First-principles data

| Formula | Space group | Functional | Magnetic moment [Bohr magnetons per atom] |
|---|---|---|---|
| YZn | Pnma | r2SCAN meta-GGA | 0.19 |
| NiSb$_4$U$_2$ | P-4m2 | r2SCAN+rVV10 | 0.00 |
| K$_3$Na$_2$O$_6$Os | C2/m | r2SCAN meta-GGA | 0.00 |
| InTe$_3$V | P2$_1$/m | r2SCAN+rVV10 | 0.00 |
| AmBa$_2$O$_6$Y | Fm-3m | r2SCAN meta-GGA | 0.00 |
| Ag$_7$AuF$_{12}$ | Immm | r2SCAN meta-GGA | 0.00 |
| Cu5SnO4(BO3)2 | P21/c | r2SCAN+U | 0.06 |
| CCo$_2$Ge$_2$La$_2$ | C2/m | r2SCAN meta-GGA | 0.00 |
| C2H14CuF8N2O4V2 | P-1 | r2SCAN+U+rVV10 | 0.03 |
| ordered Ni$_3$Ga$_{0.5}$Al$_{0.5}$ | P4/mmm | r2SCAN meta-GGA | 0.23 |
| CoMnSn$_4$ | I422 | r2SCAN meta-GGA | 0.00 |
| Mg2Co5AlB2 | P4/mbm | r2SCAN meta-GGA | 0.00 |
| CsNp$_3$Rb$_2$S$_8$ | R3m | r2SCAN+rVV10 | 0.21 |
| Ir$_5$Mn | P2/m | r2SCAN meta-GGA | 0.00 |
| SrCrAmNbO6 | F-43m | r2SCAN+U | 0.40 |
| La$_3$Sc$_2$Sn$_3$ | P6$_3$/mcm | r2SCAN meta-GGA | 0.35 |